{"compound": "amorphous InGaZnO4 of low density (4.75 g/cm³)", "system": "O vacancy with one H 4.1 Å away (charge 0; as H on metal; the missing O was bonded to 1 In and 2 Ga; the metals nearest to the vacant site are In at 1.7 Å, Ga at 2.3 Å, Zn at 2.3 Å, Zn at 3.8 Å and Ga at 3.8 Å)", "method": "LAK on r²SCAN geometries", "remark": "not checked against measurements; a learned potential made the glass; this form is never the stable one in HSE06", "root-mean-square width of the entire electron spin resonance spectrum arising from indium, gallium and hydrogen hyperfine interactions [mT]": 559.2, "square root of the second central moment of the full EPR spectrum due to In, Ga and H hyperfine interactions without the nucleus contributing most [mT]": 5.6, "participation ratio P of the spin distribution (~170-atom cell, whole cell = 1)": 0.028}